DFT results

## CdLiAgSiS₄ [I4̄]
hybrid DFT (HSE06) results
remark: without LO-TO splitting
highest zone-center phonon: 525 cm-1

## anticotunnite Li₂O, uniaxially strained by -1% along [010]
DFT (r2SCAN) results
energy relative to the unstrained cell: 0.396 meV/atom
uniaxial stress, positive in tension: -1.695 GPa

## zinc-blende AlAs [F-43m], +3% uniaxial strain along [110], other dimensions held
hybrid DFT (HSE06) results
theoretical band gap: 1.96 eV
measured: unstrained AlAs (F-43m): band gap = 2.17 eV (298 K)

## AgCu5 [P4/mmm]
r2SCAN+SOC results
volume: 12.4 Å³/atom